Simulation summary

LDA gives NbNi2Al in Fm-3m a density of states within about 0.2 eV of the Fermi level of 0.643 states/eV per atom and a mean Fermi velocity of 3.194 10⁵ m/s. r2SCAN gives the (11-20) surface of MgBe2As2 in P-3m1 (11.3 Å film) an electron affinity of 3.58 eV. PET-OMat-S+D3(BJ) (machine-learned potential) predicts that a Pb-on-Na substitution (Pb_{Na}) in rock-salt sodium bromide in Fm-3m (1 in 16) has a substitution energy of 3.28 eV. rev-vdW-DF2 predicts that a neutral Se-on-Te antisite defect (Se_{Te}) (next to 2 Bi and 1 Sb) in BiSb3Se3Te3 in Pm (40-atom cell) has a calculated widest gap near the Fermi level of 0.259 eV and a calculated gap between filled and empty levels of 0.259 eV. PET-OMat-S (machine-learned potential) gives the (11-20) facet of ordered Ta0.5Nb0.5C in P-6m2 (9.3 Å film) a surface energy of 1.89 J/m². r2SCAN predicts that the (100) facet of YNi2Si2 in I4/mmm (3.9 Å film) has a density of states within about 0.2 eV of the Fermi level of 0.659 states/eV per atom. PBE gives Pt3PdSi4 in Pm a lattice constant a of 5.661 Å, a lattice constant b of 3.586 Å and a lattice constant c of 6.031 Å. r2SCAN gives the (001) facet of ordered CoGe0.5Si0.5 in P21 (4.5 Å film) a surface energy of 1.96 J/m². LDA predicts that a two-dimensional crystal of GeIn2Te4 in R-3m (2 layers) has a density of states within about 0.2 eV of the Fermi level of 0.270 states/eV per atom. PBEsol gives the (10-10) facet of dihafnium sulfide in P63/mmc (8.7 Å film) a surface energy of 2.24 J/m². PBEsol predicts that the (11-20) facet of Be3ZnS2Se2 in R3m (5.4 Å film) has a mean distance to the nearest neighbour of 2.122 Å, a distance between the film's outermost nuclei of 4.401 Å and a shortest distance between two atoms of 2.016 Å. HSE06@PBE gives a neutral Te-on-Se antisite defect (Te_{Se}) in ordered PbS0.5Se0.25Te0.25 in P2/m (32-atom cell) a calculated widest gap near the Fermi level of 0.687 eV and a calculated gap between filled and empty levels of 0.687 eV.